Calculated properties

At the derived from a calculation of masses (PBEsol's bands fitted to HSE06's, with spin-orbit coupling) level, MgAlTe₂I [P3m1, #156] shows a HSE06 limited electron DOS mass of 0.35 m_0.

According to derived from a calculation of masses (PBEsol's bands fitted to HSE06's, without spin-orbit coupling), LiSi₆S [R3̄m, #166] has a HSE06 limited electron DOS mass of 1.69 m_0.